First-principles data

harmonic transition-state theory on rev-vdW-DF2 run on HCOOH(a) → COOH(a) + H(a) on the Ru(0001) surface with a preadsorbed oxygen density of 11.8 atoms/nm², 1.02 nm² cell (remark: this method missed its lab check on clean surfaces' barriers) finished: log10 of the forward rate constant in s⁻¹ (200 °C) = 0.4, log10 of the forward rate constant in s⁻¹ (300 °C) = 2.4, log10 of the forward rate constant in s⁻¹ (400 °C) = 3.7, log10 of the backward rate constant in s⁻¹ (300 °C, per site at unit coverages) = 5.5, log10 of the reaction probability per collision from the gas (300 °C, if the layer doesn't block it) = -9.2
harmonic transition-state theory on optB88-vdW//rev-vdW-DF2 run on reaction Ni(CH3N(CH2)CH2CH2N(CH3)CH3)Cl2* → NiCl2* + CH3N(CH2)CH2CH2N(CH3)CH3* on Ni/Si-terminated NiSi(111) (remark: the same calculation in rev-vdW-DF2 missed its lab check on barriers; the barrier may be far too high, as the path may not begin at the reactant's lowest pose; no saddle, as the path falls straight to the products) finished: log10 of the forward rate constant in s⁻¹ (200 °C) = 9.3, log10 of the forward rate constant in s⁻¹ (300 °C) = 9.8, log10 of the forward rate constant in s⁻¹ (400 °C) = 10.2, log10 of the backward rate constant in s⁻¹ (300 °C, per site at unit coverages) = 9.1
harmonic transition-state theory on r2SCAN+rVV10//rev-vdW-DF2 run on surface reaction MoCl2(ads) + H(ads) → MoCl(ads) + HCl(ads) on Mo(110) (remark: the same calculation in rev-vdW-DF2 missed its lab check on barriers; probably too high; only an estimate, as no saddle converged) finished: log10 of the forward rate constant in s⁻¹ (200 °C, per site at unit coverages) = -19.2, log10 of the forward rate constant in s⁻¹ (300 °C, per site at unit coverages) = -13.0, log10 of the forward rate constant in s⁻¹ (400 °C, per site at unit coverages) = -8.6, log10 of the backward rate constant in s⁻¹ (300 °C, per site at unit coverages) = 8.7
harmonic transition-state theory on RPBE//rev-vdW-DF2 run on reaction Co(tmeda)* → Co(CH3N(CH3)CH2CHN(CH3)CH3)* + H* on Si-terminated CoSi2(111), tmeda: tetramethylethylenediamine (remark: the barrier may be too low, as DFT didn't follow the whole path) finished: log10 of the forward rate constant in s⁻¹ (200 °C) = 4.6, log10 of the forward rate constant in s⁻¹ (300 °C) = 6.2, log10 of the forward rate constant in s⁻¹ (400 °C) = 7.3, log10 of the backward rate constant in s⁻¹ (300 °C, per site at unit coverages) = 5.0
harmonic transition-state theory on rev-vdW-DF2 run on reaction Al(C2H5)3* → Al(C2H5)2* + C2H5* on Al/Ni-terminated NiAl(110) precovered with 3.0 (Cp) per nm², 1.64 nm² cell (remark: this method missed its lab check on clean surfaces' barriers; may be too fast, as any rise to the separated fragments isn't counted) finished: log10 of the forward rate constant in s⁻¹ (200 °C) = -5.1, log10 of the forward rate constant in s⁻¹ (300 °C) = -2.4, log10 of the forward rate constant in s⁻¹ (400 °C) = -0.5, log10 of the reaction probability per collision from the gas (300 °C, if the layer doesn't block it) = -12.8
harmonic transition-state theory on r2SCAN+rVV10//rev-vdW-DF2 run on the reaction BHOC(CH3)(CHC(CH3)(O))* → acac* + BH* on Co(0001), acac: acetylacetonate (remark: the same calculation in rev-vdW-DF2 missed its lab check on barriers) finished: log10 of the forward rate constant in s⁻¹ (200 °C) = 1.6, log10 of the forward rate constant in s⁻¹ (300 °C) = 3.6, log10 of the forward rate constant in s⁻¹ (400 °C) = 5.1, log10 of the backward rate constant in s⁻¹ (300 °C, per site at unit coverages) = 7.5
harmonic transition-state theory on RPBE//rev-vdW-DF2 run on bond scission in HCN* yielding CH* + N* on Si-terminated TiSi(210) (axes chosen so that b < c < a) finished: log10 of the forward rate constant in s⁻¹ (200 °C) = 4.1, log10 of the forward rate constant in s⁻¹ (300 °C) = 5.7, log10 of the forward rate constant in s⁻¹ (400 °C) = 6.9, log10 of the backward rate constant in s⁻¹ (300 °C, per site at unit coverages) = 0.0, log10 of the reaction probability per collision from the gas (300 °C) = -3.5
harmonic transition-state theory on optB88-vdW//rev-vdW-DF2 run on surface reaction CH2N_ads → CH2_ads + N_ads on HfN(100) terminated by both Hf and N atoms (remark: the same calculation in rev-vdW-DF2 missed its lab check on barriers; the program warned about an electronic state) finished: log10 of the forward rate constant in s⁻¹ (200 °C) = -5.2, log10 of the forward rate constant in s⁻¹ (300 °C) = -2.3, log10 of the forward rate constant in s⁻¹ (400 °C) = -0.3, log10 of the backward rate constant in s⁻¹ (300 °C, per site at unit coverages) = 7.4
harmonic transition-state theory on r2SCAN+rVV10//rev-vdW-DF2 run on decomposition step of surface-bound cyclic CCCH2CH2CCCH2CH to cyclic CCCH2CHCCCHCH2 plus adsorbed H on Ir(211) (remark: the same calculation in rev-vdW-DF2 missed its lab check on barriers) finished: log10 of the forward rate constant in s⁻¹ (200 °C) = 6.0, log10 of the forward rate constant in s⁻¹ (300 °C) = 7.2, log10 of the forward rate constant in s⁻¹ (400 °C) = 8.1, log10 of the backward rate constant in s⁻¹ (300 °C, per site at unit coverages) = 3.7
harmonic transition-state theory on r2SCAN+rVV10//rev-vdW-DF2 run on surface reaction CH3CH2CHC_ads → CH3CHCHC_ads + H_ads on IrAl(110), Al/Ir termination (remark: the same calculation in rev-vdW-DF2 missed its lab check on barriers) finished: log10 of the forward rate constant in s⁻¹ (200 °C) = 7.7, log10 of the forward rate constant in s⁻¹ (300 °C) = 8.5, log10 of the forward rate constant in s⁻¹ (400 °C) = 9.1, log10 of the backward rate constant in s⁻¹ (300 °C, per site at unit coverages) = 7.5
harmonic transition-state theory on r2SCAN+rVV10//rev-vdW-DF2 run on cleavage of one Al–I bond of Al(acac)I2* to yield Al(acac)I* and I* on the Al/Rh-terminated (110) surface of RhAl, acac: acetylacetonate (remark: the same calculation in rev-vdW-DF2 missed its lab check on barriers; an adsorbate has partly split; the barrier may be too low, as DFT didn't follow the whole path) finished: log10 of the forward rate constant in s⁻¹ (200 °C) = 10.3, log10 of the forward rate constant in s⁻¹ (300 °C) = 10.6, log10 of the forward rate constant in s⁻¹ (400 °C) = 10.9
harmonic transition-state theory on rev-vdW-DF2 run on CHOH* → CH* + OH* on N/Ti-terminated TiN(100) (remark: this method missed its lab check on barriers) finished: log10 of the forward rate constant in s⁻¹ (200 °C) = 10.4, log10 of the forward rate constant in s⁻¹ (300 °C) = 10.9, log10 of the forward rate constant in s⁻¹ (400 °C) = 11.3, log10 of the backward rate constant in s⁻¹ (300 °C, per site at unit coverages) = 3.5
harmonic transition-state theory on r2SCAN+rVV10//rev-vdW-DF2 run on dissociation of adsorbed CH3CHCH into CH2CHCH* and H* on Si-terminated C54 TiSi2(111) (remark: the same calculation in rev-vdW-DF2 missed its lab check on barriers) finished: log10 of the forward rate constant in s⁻¹ (200 °C) = -0.4, log10 of the forward rate constant in s⁻¹ (300 °C) = 1.8, log10 of the forward rate constant in s⁻¹ (400 °C) = 3.5, log10 of the backward rate constant in s⁻¹ (300 °C, per site at unit coverages) = 3.0
harmonic transition-state theory on r2SCAN+rVV10//rev-vdW-DF2 run on surface reaction CH2NC(CH3)NC(ads) + O(ads) → CHNC(CH3)NC(ads) + OH(ads) on Ni(111) (remark: the same calculation in rev-vdW-DF2 missed its lab check on barriers) finished: log10 of the forward rate constant in s⁻¹ (200 °C, per site at unit coverages) = 3.8, log10 of the forward rate constant in s⁻¹ (300 °C, per site at unit coverages) = 5.4, log10 of the forward rate constant in s⁻¹ (400 °C, per site at unit coverages) = 6.6, log10 of the backward rate constant in s⁻¹ (300 °C, per site at unit coverages) = 3.3
harmonic transition-state theory on r2SCAN+rVV10//rev-vdW-DF2 run on reaction PtF6* + Si* → PtF5* + SiF* on Si-terminated PtSi(011) (axes b < a < c) (remark: the same calculation in rev-vdW-DF2 missed its lab check on barriers; the surface itself rearranges; DFT didn't follow the whole path) finished: log10 of the forward rate constant in s⁻¹ (200 °C, per site at unit coverages) = 2.5, log10 of the forward rate constant in s⁻¹ (300 °C, per site at unit coverages) = 4.2, log10 of the forward rate constant in s⁻¹ (400 °C, per site at unit coverages) = 5.4, log10 of the backward rate constant in s⁻¹ (300 °C, per site at unit coverages) = -15.1
harmonic transition-state theory on r2SCAN+rVV10//rev-vdW-DF2 run on SiCl2F2* → SiCl2F* + F* step on the Si-terminated IrSi(011) slab (axes b < a < c) (remark: the same calculation in rev-vdW-DF2 missed its lab check on barriers; further bonds break past the saddle) finished: log10 of the forward rate constant in s⁻¹ (200 °C) = 4.1, log10 of the forward rate constant in s⁻¹ (300 °C) = 5.5, log10 of the forward rate constant in s⁻¹ (400 °C) = 6.5, log10 of the backward rate constant in s⁻¹ (300 °C, per site at unit coverages) = -8.6, log10 of the reaction probability per collision from the gas (300 °C) = -6.9
harmonic transition-state theory on optB88-vdW//rev-vdW-DF2 run on reaction Pt(MeCp)(CH3)* → Pt(CH3)* + (MeCp)* on Pt(111) (remark: the same calculation in rev-vdW-DF2 missed its lab check on barriers) finished: log10 of the forward rate constant in s⁻¹ (200 °C) = 8.1, log10 of the forward rate constant in s⁻¹ (300 °C) = 9.0, log10 of the forward rate constant in s⁻¹ (400 °C) = 9.7, log10 of the backward rate constant in s⁻¹ (300 °C, per site at unit coverages) = 7.9
harmonic transition-state theory on optB88-vdW//rev-vdW-DF2 run on C2H5* dissociation to C2H4* + H* over ε-TaN(10-11) with N termination (remark: the same calculation in rev-vdW-DF2 missed its lab check on barriers) finished: log10 of the forward rate constant in s⁻¹ (200 °C) = 10.2, log10 of the forward rate constant in s⁻¹ (300 °C) = 10.7, log10 of the forward rate constant in s⁻¹ (400 °C) = 11.1, log10 of the backward rate constant in s⁻¹ (300 °C, per site at unit coverages) = 2.8
harmonic transition-state theory on optB88-vdW//rev-vdW-DF2 run on reaction Al(CH3CH(CH2)CH3)3Cl* → Al(CH3CH(CH2)CH3)2Cl* + CH3CH(CH2)CH3* on Al-terminated θ-CuAl2(001) (remark: the same calculation in rev-vdW-DF2 missed its lab check on barriers; only an estimate, as no saddle converged) finished: log10 of the forward rate constant in s⁻¹ (200 °C) = 9.8, log10 of the forward rate constant in s⁻¹ (300 °C) = 10.5, log10 of the forward rate constant in s⁻¹ (400 °C) = 10.9, log10 of the backward rate constant in s⁻¹ (300 °C, per site at unit coverages) = 6.3
harmonic transition-state theory on optB88-vdW//rev-vdW-DF2 run on dissociation of adsorbed BF into adsorbed B and F on W(110) (remark: the same calculation in rev-vdW-DF2 missed its lab check on barriers) finished: log10 of the forward rate constant in s⁻¹ (200 °C) = -1.9, log10 of the forward rate constant in s⁻¹ (300 °C) = 0.6, log10 of the forward rate constant in s⁻¹ (400 °C) = 2.3, log10 of the backward rate constant in s⁻¹ (300 °C, per site at unit coverages) = 4.5
harmonic transition-state theory on RPBE//rev-vdW-DF2 run on CH2NH(ads) → CHNH(ads) + H(ads) on Si-terminated RhSi(011) (MnP type, axes b < a < c) finished: log10 of the forward rate constant in s⁻¹ (200 °C) = 6.3, log10 of the forward rate constant in s⁻¹ (300 °C) = 7.5, log10 of the forward rate constant in s⁻¹ (400 °C) = 8.4, log10 of the backward rate constant in s⁻¹ (300 °C, per site at unit coverages) = 7.4, log10 of the reaction probability per collision from the gas (300 °C) = -4.0
harmonic transition-state theory on r2SCAN+rVV10//rev-vdW-DF2 run on surface reaction AlI(ads) + H(ads) → Al(ads) + HI(ads) on Al-terminated Al3Ti(110) (remark: the same calculation in rev-vdW-DF2 missed its lab check on barriers; only an estimate, as no saddle converged) finished: log10 of the forward rate constant in s⁻¹ (200 °C, per site at unit coverages) = -9.7, log10 of the forward rate constant in s⁻¹ (300 °C, per site at unit coverages) = -5.7, log10 of the forward rate constant in s⁻¹ (400 °C, per site at unit coverages) = -2.8, log10 of the backward rate constant in s⁻¹ (300 °C, per site at unit coverages) = 8.5
harmonic transition-state theory on optB88-vdW//rev-vdW-DF2 run on CH3 transfer from adsorbed Al(N(CH3)2)(CH3) to the Al-terminated Al3Ta(110) surface leaving adsorbed Al(N(CH3)2) (remark: the same calculation in rev-vdW-DF2 missed its lab check on barriers) finished: log10 of the forward rate constant in s⁻¹ (200 °C) = 0.7, log10 of the forward rate constant in s⁻¹ (300 °C) = 2.7, log10 of the forward rate constant in s⁻¹ (400 °C) = 4.1, log10 of the backward rate constant in s⁻¹ (300 °C, per site at unit coverages) = 9.8
harmonic transition-state theory on optB88-vdW//rev-vdW-DF2 run on MoO2(HCl)NCl* → MoO2NCl* + HCl* on the Mo/N-terminated β-Mo2N(001) surface (remark: the same calculation in rev-vdW-DF2 missed its lab check on barriers; only an estimate, as no saddle converged) finished: log10 of the forward rate constant in s⁻¹ (200 °C) = 9.7, log10 of the forward rate constant in s⁻¹ (300 °C) = 10.1, log10 of the forward rate constant in s⁻¹ (400 °C) = 10.4, log10 of the backward rate constant in s⁻¹ (300 °C, per site at unit coverages) = 8.4